GaP, Pt substituting for Ga, charge -2, spin 1/2, about Cs symmetry, nucleus: Pt with 4 P at 2.32 to 2.33 Å, part of the defect and with the most spin
functional: DD-PBE0 on HSE06 geometries
net spin on the atom (in its Voronoi cell): 0.376 electrons

clean (111) surface of Cu2O, C atom (in C4H10AlO; bonded to 3 H and C) of reacted AlMe2(OiPr) (split into C4H10AlO (on Cu and O) and CH3 (on O)), θ = 0.81 nm⁻²
functional: r2SCAN ΔSCF on r2SCAN+rVV10 geometries
remark: its lab check passed, but had no case like this; another termination may be more stable; the surface is metastable, as it has a lower form; includes a rearrangement of the slab; other products may be lower
core-level C 1s binding energy (from the vacuum level of the adsorbate-free surface, calibrated to one measured line): 290.12 eV

OH-terminated α-cristobalite SiO2(101) with 4.9 single Si-OH groups per nm², band of the antisymmetric deformation of CH3 bonded to Si (6 modes per cell) at the reacting site before the step O-SiMe3* + BCl3 → O-BCl2* + SiMe3Cl (earlier: SiMe3(NMe2) binds at O-H and loses NMe2 as HNMe2), cell area 1.6 nm²
functional: rev-vdW-DF2
remark: such values missed their lab check in r2SCAN+rVV10
harmonic wavenumber (intensity-weighted mean): 1414 cm-1

the reaction CH2CHCH* → CHCHCH* + H* on Pt(111)
functional: rev-vdW-DF2
remark: this method missed its lab check
activation barrier from the adsorbed reactant: 0.80 eV